Mg2CdCu3O6 (Cm) by DFT (PBE) → density of states within about 0.4 eV of the Fermi level 0.587 states/eV per atom, spin polarisation near the Fermi level -43.24 %, largest spin moment on one atom 0.568 μB
HfNi5 (F-43m), Pd substituting for Ni (16-fold site), 1 in 20 by DFT (PBEsol) (remark: doubtful) → density of states within about 0.4 eV of the Fermi level 1.046 states/eV per atom
VMoS2Se2 (P3m1), As substituting for S (next to 3 Mo), 1 in 8 by PBE+D3(BJ) → density of states within about 0.4 eV of the Fermi level 0.420 states/eV per atom, spin polarisation near the Fermi level -20.61 %, net spin moment of the cell 3.124 μB, largest spin moment on one atom 0.730 μB
orthorhombic Si2CGe (Pmm2, No. 25), substitutional O impurity at the C site, 1 in 8 by DFT (PBEsol) → density of states within about 0.4 eV of the Fermi level 0.117 states/eV per atom
orthorhombic TaNbN2 (Pmm2, No. 25), substitutional P impurity at the N site (next to 4 Nb and 2 Ta), 1 in 16 by PW91 (remark: doubtful: the average over energy may be far from the value at the Fermi level itself, and can even change the other way) → density of states within about 0.4 eV of the Fermi level 0.101 states/eV per atom
tetragonal ReMoO6 (P4mm, No. 99) by DFT (PBEsol) → density of states within about 0.4 eV of the Fermi level 0.163 states/eV per atom
orthorhombic IrAgSi2 (Pmn21, No. 31), substitutional Co impurity at the Ir site, 25% Co by PW91 → density of states within about 0.4 eV of the Fermi level 0.370 states/eV per atom
trigonal Sr3ZrTiRuO9 (P3m1, No. 156) by DFT (PBE) → density of states within about 0.4 eV of the Fermi level 0.198 states/eV per atom, spin polarisation near the Fermi level -64.33 %, largest spin moment on one atom 1.382 μB